DFT results

* Si₃₁.₉Sc₆.₁O₄₀.₃N₂₁.₇ glass: r²SCAN (remark: a learned potential made the glass) formation energy E_f -2.278 eV atom⁻¹
* Si₃₆.₇B₄.₁O₁₉N₄₀.₃ glass: r2SCAN+rVV10 (remark: a learned potential made the glass) average BEC of B 2.10 e, average BEC of N -2.29 e, average BEC of O -1.91 e, average BEC of Si 3.27 e
* germanium-selenium-sulfur glass (28 at.% Ge, 37 at.% Se and 35 at.% S): r2SCAN+rVV10 (remark: a learned potential made the glass; this method failed its lab check; its conductivities tend to be low) thermal conductivity (Allen-Feldman, 100 K) 0.127 W m-1 K-1, thermal conductivity (Allen-Feldman, 150 K) 0.138 W m-1 K-1, thermal conductivity (Allen-Feldman, 200 K) 0.144 W m-1 K-1, thermal conductivity (Allen-Feldman, 250 K) 0.147 W m-1 K-1, thermal conductivity (Allen-Feldman, 400 K) 0.151 W m-1 K-1, thermal conductivity (Allen-Feldman, 500 K) 0.152 W m-1 K-1
* glassy iron-hafnium-cobalt-silicon (65 at.% Fe, 20 at.% Hf, 9 at.% Co and 6 at.% Si): r²SCAN (remark: a learned potential made the glass; this method failed its lab check) phononic thermal conductivity k_ph at 300 K 0.56 W m-1 K-1